At the transition-state theory on r2SCAN+rVV10 (no better than guessing on published processes) level, the initial uptake of tetrakis(tert-butoxo)hafnium with no inhibitor on adsorbate-free Cu(111) paired with hydroxylated monoclinic-phase ZrO2(-111) bearing 4.5 bridging OH per square nanometre (P_prec = 10 Pa) (remark: this method missed its lab check on sticking probabilities; first steps on ideal surfaces, not a film's selectivity; the limits are for a further step that takes 1 s or no time; this approach missed its lab check on selectivity) shows a lower bound on log10 of the ratio of uptake rates, Cu(111) to ZrO2, at 350 °C of -3.9 and an upper bound on log10 of the uptake-rate ratio, Cu(111) to ZrO2, at 350 °C of -0.2.